Calculated properties

| Crystal | Case | Method | Remark | log10 of the defect diffusion coefficient in cm²/s for charge state +2 at 100 °C | log10 of the defect diffusion coefficient in cm²/s for charge state +2 at 200 °C | log10 of the defect diffusion coefficient in cm²/s for charge state +2 at 300 °C | log10 of the defect diffusion coefficient in cm²/s for charge state +2 at 400 °C |
|---|---|---|---|---|---|---|---|
| an O vacancy in amorphous InGaZnO4 | 168-atom sample no. 6 | HSE06 + transition-state theory with r2SCAN prefactors | a learned potential made the glass; not checked against measurements | -19.7 | -15.8 | -13.3 | -11.6 |